When the AlAuAsBr (010) surface (space group Cc, no. 9) (22.8 Å thick film) is calculated with GGA-PBEsol, the electron affinity χ is 3.62 eV.